Calculated properties

cubic HoRh(100) with a cubic HfN(100) overlayer by r2SCAN+rVV10 => work of separation 3.38 J/m², shortest distance across 2.15 Å, contact potential -1.98 eV
Fm-3m Al(100) on I4/mmm Rb2HgO2(001), fit 2 by r2SCAN+rVV10 (remark: this method failed a lab check: work of separation) => work of separation 0.246 J/m²
Pnma SrZrO3(001) on I-42d AgInS2(110) by r2SCAN+rVV10 with HSE06 band edges => valence offset (film less substrate) -1.86 eV, conduction offset (film less substrate) 1.99 eV
cubic MgAl2O4(110) with an orthorhombic LaScO3(100) overlayer by r2SCAN+rVV10 => work of separation 2.83 J/m², shortest distance across 1.80 Å, interface dipole -0.632 eV
K0.5Na0.5TaO3/CaHf0.25Sn0.75O3 heterojunction (substrate: SrTiO3(001)) by a dielectric-dependent hybrid + SOC (remark: this method failed a lab check: barrier for electrons) => electron barrier from the first layer into the second 1.48 eV
rhombohedral Ba2NF(0001) on a rhombohedral Al2O3(0001) substrate by r2SCAN+rVV10 with HSE06 band edges => valence offset (film less substrate) 3.82 eV, conduction offset (film less substrate) -2.54 eV
F-43m NbRuSb(110) on I41/amd LuPO4(100) by r2SCAN+rVV10 with HSE06 band edges => valence offset (film less substrate) 4.54 eV, conduction offset (film less substrate) -2.76 eV
MgCl2/SnS van der Waals heterostructure by r2SCAN+rVV10 with HSE06 band edges => electron barrier from the lower sheet into the upper 1.11 eV
tetragonal Pb2ZrTiO6(110) [perovskite (100)] with a cubic ScPt3(100) overlayer by r2SCAN+rVV10 => shortest distance across 2.00 Å, interface dipole 1.52 eV
Pm-3m TmTl(110) on P-4m2 CdZnTe2(100) [zincblende (110)] by r2SCAN+rVV10 (remark: this method failed a lab check: work of separation) => work of separation 1.07 J/m²
a-Sr0.6P0.4O1.6 in contact with 4H-SiC by dielectric-dependent PBE0 (remark: a learned potential made the glass) => computed insulator gap 7.02 eV
P63/mcm Ti5Si3(0001) on P41212 TeO2(110) by r2SCAN+rVV10 with HSE06 band edges (remark: this method failed a lab check: a barrier's change between two metals on one substrate) => electron barrier 1.29 eV, hole barrier 2.83 eV